Calculated properties

Substitutional sulfur on the oxygen site in monoclinic zirconia (substitutional on Wyckoff letter e (multiplicity 4), CN(Zr) = 3, CN(O) = 1, overall mean neighbour distance 2.21 Å) was studied in HSE06, where its off-centre displacement of the S atom at charge +4 equals 2.00 Å.